monoclinic ordered Cd0.2Hg0.8S (space group Cm, no. 8) / Stillinger-Weber (force field) (remark: without LO-TO splitting) / highest-frequency Γ mode without LO–TO splitting 360 1/cm
hexagonal Sc2ZrS3 (space group P63/mmc, no. 194), neutral missing Sc atom (v_Sc), supercell of 36 atoms / r2SCAN meta-GGA / average outward movement of the atoms coordinating the defect site -0.018 Å / maximum host-atom displacement Δr_max 0.072 Å
monoclinic Ta3V2C5 (space group C2/m, no. 12), C-site P (P_C) (next to 3 Ta and 3 V), 1-in-15 replacement / r2SCAN+SOC / density of states within about 0.4 eV of the Fermi energy 0.350 states/eV per atom
tetragonal Sc5Bi4Te (space group I4/m, no. 87) / r2SCAN meta-GGA / volume 26.8 Å^3/atom
orthorhombic Sr6IrRh (space group Amm2, no. 38), neutral missing Sr atom (v_Sr) (site 2 of 4), supercell of 24 atoms / r2SCAN+D3(BJ)-ATM+SOC / density of states within about 0.4 eV of the Fermi energy 0.589 states/eV per atom
tetragonal Y3Cu (space group P4/mmm, no. 123), Cu-site Au (Au_Cu), 25% Au substitution / r2SCAN meta-GGA / lattice parameter along the a axis 3.510 Å / c-axis lattice parameter 8.967 Å / avg. dopant–NN distance (8 neighbors) 3.049 Å / atomic volume change ΔΩ/Ω_0 1.459 %
Bi5SbTe9 (space group P3m1), neutral Bi vacancy (site 1 of 5), 45-atom cell, from the pure elements / PET-MAD-S 1.6+D3(BJ) (machine-learned potential) / formation energy 2.24 eV
monoclinic Mg3ZnAl (space group C2/m, no. 12) / r2SCAN+D3(BJ) / density of states within about 0.2 eV of the Fermi energy 0.293 states/eV per atom
hexagonal Zr2Fe3Si (space group P63/mmc, no. 194), Zr-site Hf (Hf_Zr), 8.33% Hf substitution / HSE06 hybrid DFT / density of states within about 0.4 eV of the Fermi energy 0.481 states/eV per atom / spin polarization near the Fermi level -22.57 % / net spin magnetic moment per cell 33.28 μB / maximum site-projected spin moment 2.942 μB
trigonal YZr2N3 (space group P-3m1, no. 164) / r2SCAN meta-GGA / lattice parameter along the a axis 3.301 Å / c-axis lattice parameter 8.122 Å
monoclinic Ba2LaTaO6 (space group C2/m, no. 12), Ta-site Pb (Pb_Ta), 1-in-4 replacement / DFT (PBEsol) / ΔE_sub 9.21 eV
tetragonal TiFe3Al2 (space group P4/mmm, no. 123), (101) facet, film 10.9 angstroms in thickness / DFT (PBEsol) (remark: doubtful) / surface energy σ 2.66 J/m2